Q: What does PBEsol give for Pd2CoNi [P-6m2, no. 187] (cell parameters taken from Fe2CoNi)?
A: The mean Fermi velocity is 3.412 10⁵ m/s, the largest spin moment on one atom is 1.752 μB, the Drude plasma energy (mean over directions) is 7.175 eV, the Drude plasma energy (in the basal plane) is 7.484 eV, the Drude plasma energy (along c) is 6.510 eV and the resistivity times mean free path, ρλ (mean over directions) is 5.070 10⁻¹⁶ Ω m².

Q: What does PBEsol give for V2MoRu [Fm-3m, no. 225] (at a pressure of 4.5 GPa) (remark: doubtful)?
A: The mean Fermi velocity is 3.195 10⁵ m/s.